low quartz (SiO2), vacancy-Hf pair (V_O–Hf_Si), charge +1, spin 1/2, about C1 symmetry, nucleus: O with 2 Si at 1.59 to 1.65 Å, 1.59 Å from the atom with the most spin by HSE06 hybrid DFT (remark: this charge is never the stable one) -> smallest-magnitude principal value of the ¹⁷O hyperfine tensor -44.1 MHz, ¹⁷O principal hyperfine coupling constant (middle by magnitude) -44.7 MHz, ¹⁷O HFC principal value Aii (greatest in magnitude) -82.1 MHz, core contribution to the ¹⁷O Fermi contact term 9.33 MHz
α-Al2O3, substitutional Zn impurity at the Al site (Zn_Al), charge +1, spin 1, about C3 symmetry, nucleus: O with 4 Al at 1.87 to 1.99 Å, 2.63 Å from the atom with the most spin, mean of 3 alike by HSE06 hybrid DFT -> smallest-magnitude principal value of the ¹⁷O hyperfine tensor 1.53 MHz, ¹⁷O principal hyperfine coupling constant (middle by magnitude) 1.59 MHz, ¹⁷O HFC principal value Aii (greatest in magnitude) -12.8 MHz, core contribution to the ¹⁷O Fermi contact term 3.95 MHz
baddeleyite-type HfO2, interstitial Au atom (Au_i), charge 0, spin 1/2, about C1 symmetry, nucleus: O with 3 Hf at 2.12 to 2.23 Å and 1 Au at 2.26 Å, 2.26 Å from the atom with the most spin by HSE06 hybrid DFT (remark: this charge is never the stable one) -> smallest-magnitude principal value of the ¹⁷O hyperfine tensor -18.2 MHz, ¹⁷O principal hyperfine coupling constant (middle by magnitude) -18.4 MHz, ¹⁷O HFC principal value Aii (greatest in magnitude) -113 MHz, core contribution to the ¹⁷O Fermi contact term 27.3 MHz
zinc oxide ZnO, substitutional vanadium impurity at the Zn site, charge +2, spin 1/2, about Cs symmetry, nucleus: O with 1 V at 1.81 Å and 3 Zn at 2.09 to 2.13 Å, 1.81 Å from the atom with the most spin, mean of 2 alike by HSE06 hybrid DFT -> smallest-magnitude principal value of the ¹⁷O hyperfine tensor 8.00 MHz, ¹⁷O principal hyperfine coupling constant (middle by magnitude) -9.47 MHz, ¹⁷O HFC principal value Aii (greatest in magnitude) 9.82 MHz, core contribution to the ¹⁷O Fermi contact term -0.01 MHz
HfZrO4 in Pc, vacancy of O, polar orthorhombic phase, Hf and Zr in alternate (001) planes, charge -1, spin 1/2, on the O site with 2 Hf and 2 Zr at a mean 2.19 Å, about C1 symmetry, nucleus: O with 2 Hf at 2.11 to 2.23 Å and 2 Zr at 2.15 to 2.25 Å, 2.15 Å from the atom with the most spin by HSE06 hybrid DFT -> smallest-magnitude principal value of the ¹⁷O hyperfine tensor -1.30 MHz, ¹⁷O principal hyperfine coupling constant (middle by magnitude) -1.45 MHz, ¹⁷O HFC principal value Aii (greatest in magnitude) -8.41 MHz, core contribution to the ¹⁷O Fermi contact term 0.79 MHz
beta-Ga2O3 in C2/m, Cu on Ga's site, charge -1, spin 1/2, on the Ga site with 6 O at a mean 2.00 Å, about C1 symmetry, nucleus: O with 3 Ga at 1.83 to 2.01 Å and 1 Cu at 2.25 Å, 2.25 Å from the atom with the most spin by HSE06 hybrid DFT -> smallest-magnitude principal value of the ¹⁷O hyperfine tensor -2.34 MHz, ¹⁷O principal hyperfine coupling constant (middle by magnitude) -2.41 MHz, ¹⁷O HFC principal value Aii (greatest in magnitude) -10.7 MHz, core contribution to the ¹⁷O Fermi contact term 1.69 MHz